Calculated properties

1. zinc-blende GaN [No. 216], -3% biaxial strain parallel to (110): r²SCAN energy relative to the unstrained cell 28.49 meV/atom, mean in-plane stress, positive in tension -13.38 GPa
2. BaSr2CaSe4 [No. 10], -3% [100] uniaxial strain: PBEsol energy relative to the unstrained cell 5.005 meV/atom, uniaxial stress, positive in tension -1.746 GPa
3. CsClF6 [No. 166], +2% [11-20] uniaxial strain: LDA energy relative to the unstrained cell 0.104 meV/atom, uniaxial stress, positive in tension 0.317 GPa
4. CaMg2H6 [No. 123], +1.6% biaxial strain parallel to (110): r²SCAN+D3(BJ)-ATM energy relative to the unstrained cell 2.027 meV/atom, mean in-plane stress, positive in tension 1.717 GPa
5. In2GaP2As [I-4m2], +1.5% biaxial strain in the (001) plane: LDA energy relative to the unstrained cell 3.235 meV/atom, mean in-plane stress, positive in tension 1.402 GPa
6. scheelite LuVO4, (110)-plane biaxial strain: +2.4%, cell clamped out of plane: PBEsol energy relative to the unstrained cell 13.55 meV/atom, mean in-plane stress, positive in tension 7.632 GPa
7. Sc2S3 [No. 12], -1.5% [010] uniaxial strain: r²SCAN energy relative to the unstrained cell 1.835 meV/atom, uniaxial stress, positive in tension -1.847 GPa
8. PdP2O6 [No. 53], +1.5% [100] uniaxial strain: PBEsol energy relative to the unstrained cell 1.034 meV/atom, uniaxial stress, positive in tension 1.640 GPa
9. Mg2CdZnSe4 [No. 115], +1% biaxial strain parallel to (110): MACE-MPA-0 (machine-learned potential) energy relative to the unstrained cell 0.790 meV/atom, mean in-plane stress, positive in tension 0.460 GPa
10. CdI2-type SiS2 [P-3m1], +3% biaxial strain in the (0001) plane, other dimensions held: MACE-MPA-0+D3(BJ) (machine-learned potential) energy relative to the unstrained cell 26.62 meV/atom, mean in-plane stress, positive in tension 7.080 GPa
11. ScBiO3 [No. 9], (100)-plane biaxial strain: +3%, cell clamped out of plane: PBEsol (remark: doubtful) energy relative to the unstrained cell 15.82 meV/atom
12. Ba3In2O6 [No. 139], uniaxially strained by +2% along [110], zero transverse strain: r²SCAN energy relative to the unstrained cell 4.107 meV/atom, uniaxial stress, positive in tension 3.715 GPa
13. VCr3B2 [No. 42], -0.8% [001] uniaxial strain: PET-OMat-S (machine-learned potential) energy relative to the unstrained cell 0.749 meV/atom, uniaxial stress, positive in tension -3.149 GPa
14. SrMg3SnN4 [No. 8], +2.25% biaxial strain parallel to (001): PBEsol energy relative to the unstrained cell 5.790 meV/atom, mean in-plane stress, positive in tension 2.771 GPa
15. β-Si3N4 [P63/m], -2.25% uniaxial strain along [11-20]: MACE-MPA-0 (machine-learned potential) energy relative to the unstrained cell 5.532 meV/atom, uniaxial stress, positive in tension -7.333 GPa
16. ordered Sn0.25Si0.75 [No. 166], +1.5% biaxial strain parallel to (0001): r²SCAN energy relative to the unstrained cell 5.741 meV/atom, mean in-plane stress, positive in tension 2.529 GPa
17. TiSi4TaC6 [No. 156], +1.2% biaxial strain parallel to (10-10): PBEsol energy relative to the unstrained cell 4.430 meV/atom, mean in-plane stress, positive in tension 5.151 GPa
18. GaAl2P2As [No. 119], +1.5% [110] uniaxial strain: PBEsol energy relative to the unstrained cell 1.212 meV/atom, uniaxial stress, positive in tension 1.277 GPa
19. CdGa2O4 [P-42m], -1.2% biaxial strain in the (001) plane: PBEsol energy relative to the unstrained cell 1.832 meV/atom, mean in-plane stress, positive in tension -1.777 GPa
20. Mg2Al2Te4Se [No. 164], uniaxially strained by +1% along [1-100], zero transverse strain: PET-OMAD-S+D3(BJ) (machine-learned potential) energy relative to the unstrained cell 0.567 meV/atom, uniaxial stress, positive in tension 0.694 GPa
21. L12 Pd3Sn [Pm-3m], +2% biaxial strain in the (110) plane: rSCAN energy relative to the unstrained cell 9.858 meV/atom, mean in-plane stress, positive in tension 4.951 GPa
22. MgTe [No. 216], +2.4% [110] uniaxial strain: r²SCAN energy relative to the unstrained cell 2.229 meV/atom, uniaxial stress, positive in tension 0.877 GPa
23. C [Fd-3m], -1.2% biaxial strain in the (110) plane: SCC-DFTB (tight binding) energy relative to the unstrained cell 7.549 meV/atom, mean in-plane stress, positive in tension -18.41 GPa
24. chalcopyrite MgSiAs2, -2% biaxial strain parallel to (110): r²SCAN energy relative to the unstrained cell 6.485 meV/atom, mean in-plane stress, positive in tension -2.183 GPa
25. ordered InAs0.8Sb0.2 [No. 119], +0.8% [001] uniaxial strain: WC energy relative to the unstrained cell 0.270 meV/atom, uniaxial stress, positive in tension 0.363 GPa
26. ZnO, (10-10)-plane biaxial strain: -2.25%, cell clamped out of plane: PET-MAD-S 1.6 (machine-learned potential) energy relative to the unstrained cell 12.43 meV/atom, mean in-plane stress, positive in tension -7.786 GPa
27. MgHfN2 [No. 166], uniaxially strained by -1.5% along [0001], zero transverse strain: r²SCAN energy relative to the unstrained cell 3.246 meV/atom, uniaxial stress, positive in tension -6.017 GPa
28. BaPbBO3Br [P3], -2.4% biaxial strain in the (0001) plane: r²SCAN-L energy relative to the unstrained cell 7.404 meV/atom, mean in-plane stress, positive in tension -1.984 GPa
29. ScInS2 [R-3m], -0.5% biaxial strain in the (0001) plane: MACE-MPA-0+D3(BJ) (machine-learned potential) energy relative to the unstrained cell 0.363 meV/atom, mean in-plane stress, positive in tension -0.550 GPa
30. GaBP2 [No. 156], (0001)-plane biaxial strain: +3%, cell clamped out of plane: revTPSS energy relative to the unstrained cell 20.60 meV/atom, mean in-plane stress, positive in tension 6.781 GPa
31. CdCo2P2 [I4/mmm], +1.5% biaxial strain in the (100) plane, other dimensions held: MACE-MPA-0 (machine-learned potential) energy relative to the unstrained cell 5.009 meV/atom, mean in-plane stress, positive in tension 3.792 GPa
32. Ni3SnN [Pm-3m], +3% biaxial strain in the (111) plane: MACE-MPA-0 (machine-learned potential) energy relative to the unstrained cell 10.49 meV/atom, mean in-plane stress, positive in tension 4.917 GPa